formula  space group  case  theory  remark  smallest-magnitude principal value of the ¹³C hyperfine tensor [MHz]  ¹³C hyperfine principal value A2 (intermediate in magnitude) [MHz]  A(¹³C) principal value (largest in magnitude) [MHz]  core spin-polarisation contribution to the ¹³C Fermi contact term [MHz]
C  Fd-3m  Mg on C's site next to O on C's site, charge +1, spin 3/2, about Cs symmetry, nucleus: C with 3 C at 1.47 to 1.51 Å and 1 Mg at 1.87 Å, 3.27 Å from the atom with the most spin, mean of 2 alike  HSE06  the ground state is unsure  4.28  4.58  60.6  -22.1
4H-SiC  -  complex formed by the carbon self-interstitial and a substitutional vanadium impurity at the silicon site, 4H polytype, charge 0, spin 1/2, on the quasi-cubic site of Si, about Cs symmetry, nucleus: C with 1 C at 1.34 Å, 2 Si at 1.85 Å and 1 V at 2.04 Å, 2.04 Å from the atom with the most spin  HSE06  -  -6.65  -24.7  -36.0  -3.07